DFT results

At the DFT-PBEsol level, a (001) slab of InSeO3F (P-1, No. 2) (6.5 Å thick) shows an ionization energy of 6.97 eV.
According to r2SCAN+D3(BJ), a neutral Pt vacancy (site 1 of 5) in Pt5Se8Te2 (P3m1) (45-atom cell) has a mean outward relaxation of the nearest neighbours around the defect of 0.097 angstrom and a largest atomic shift in the host crystal of 0.233 angstrom.